First-principles data

Within PET-OMAD-S (machine-learned potential), K2 Li2 Se1 Te1 (P4mm) is found to have an E_form of -1.14 eV/atom. Within DFT-HSE06, Fe1 Mg1 Pt2 (P4/mmm) is found to have an E_form of -0.74 eV/atom. Within RPA@r²SCAN, rocksalt gallium(III) arsenide (remark: doubtful: it includes the strain energy of another functional's geometry) is found to have an E_form of -0.03 eV/atom. Experiment gives GaAs (F-43m) a formation enthalpy of -71 kJ/mol (298 K). Ag1 In2 S2 Sb1 (I-4m2) was studied in DFT-HSE06 (remark: doubtful: it includes the strain energy of another functional's geometry), where its E_form equals -0.36 eV/atom. Ga1 Ge1 La1 (P6/mmm) was studied in MACE-MPA-0 (machine-learned potential), where its E_form equals -0.73 eV/atom. Ge1 Nb2 Sb2 Si1 (P-4m2) was studied in mBEEF, where its E_form equals -0.41 eV/atom. Within PET-OMAD-S (machine-learned potential), MgSn2 (R-3m) is found to have an E_form of -0.09 eV/atom. F6 Li1 Pt1 (R-3) was studied in OFR2 (remark: doubtful: it includes the strain energy of another functional's geometry), where its E_form equals -1.56 eV/atom. Within DFT-HSE06, Au4 Cu2 Ga1 (I4/mmm) (remark: doubtful: it includes the strain energy of another functional's geometry) is found to have an E_form of -0.08 eV/atom. Within DFT-r2SCAN, As3 Ba2 Bi1 Ca2 Zn2 (Cm) is found to have an E_form of -1.09 eV/atom. Within AM05, Ca1 H1 Mg1 P1 (R-3m) (remark: doubtful: it includes the strain energy of another functional's geometry) is found to have an E_form of -0.75 eV/atom. Li1 N1 Sr2 Te1 (P4/mmm) was studied in RPA@r²SCAN, where its E_form equals -1.16 eV/atom. Within DFT-r2SCAN, F6 Li1 Na1 Sn2 (R3) (remark: doubtful) is found to have an E_form of -2.65 eV/atom. Within MACE-MPA-0 (machine-learned potential), SiGe2P4 (Fd-3m) is found to have an E_form of 0.19 eV/atom. Within DFT-HSE06, Ba1 Cd1 S2 (R-3m) is found to have an E_form of -1.32 eV/atom. Within MS-PBEl, Al1 Cu4 Mo1 (Cmmm) is found to have an E_form of 0.02 eV/atom.